According to HSEsol, SrNiO2 (R-3, rhombohedral) has a calculated smallest direct band-gap energy E_g,dir of 3.61 eV, a bandgap calculated with spin–orbit coupling (SOC) of 3.50 eV, a crystal density of 4.84 g/cm3 and an energy above the lowest-energy combination of other phases of 180 meV atom⁻¹.
At the r2SCAN+rVV10 level, the (01-15) face of Ca16Bi12Sc15TaS20 (R3m, rhombohedral) shows a specific surface energy of 0.79 J/m².